First-principles data

[r2SCAN meta-GGA] 4H-silicon carbide, V_C defect, lowest-energy structure taken separately for each charge (remark: not checked against measurements): relaxation volume ΔV_rel of the 0 charge state = -1.7 Å^3, formation energy sensitivity to equibiaxial tensile strain in the (001) plane for the defect with charge 0, ∂E_form/∂ε = 62 meV/%, strain sensitivity of the defect formation energy under [100] uniaxial tensile stress, signed minimum over orientations (q = 0) = -31 meV/%, strain derivative of the defect formation energy for uniaxial stress along [100] (tensile strain positive), charge state 0, maximum over defect orientations = 136 meV/%
[HSE06 hybrid DFT] α-alumina (R-3c), Li_Al defect, lowest-energy structure taken separately for each charge (remark: not checked against measurements): relaxation volume ΔV_rel of the 0 charge state = 3.8 Å^3, formation energy sensitivity to equibiaxial tensile strain in the (001) plane for the defect with charge 0, ∂E_form/∂ε = -155 meV/%, strain sensitivity of the defect formation energy under [100] uniaxial tensile stress, signed minimum over orientations (q = 0) = -87 meV/%, strain derivative of the defect formation energy for uniaxial stress along [100] (tensile strain positive), charge state 0, maximum over defect orientations = -13 meV/%
[r2SCAN meta-GGA] Al3Ni5 (Cmmm), Al_Ni defect, site multiplicity 2, site symmetry mmm, a < b: Ω_rel (supercell size: 128 sites) = 4.2 Å^3, Bader charge on the Al antisite = 1.93 e
[r2SCAN meta-GGA] zinc-blende GeSi (F-43m), Ag_Si defect, ordered alloy, ground-state structure in each charge state (remark: the spin is unsure; not checked against measurements): relaxation volume ΔV_rel of the 0 charge state = 7.0 Å^3, formation energy sensitivity to equibiaxial tensile strain in the (001) plane for the defect with charge 0, ∂E_form/∂ε = -48 meV/%, strain derivative of the defect formation energy under uniaxial tension along [110], charge state 0 = -23 meV/%